Simulation summary

[r²SCAN] Pd8Al2Sb (C2/m), (100) surface, 6.6 Å film: average DOS within approximately ±0.2 eV of the Fermi level = 0.451 states/eV per atom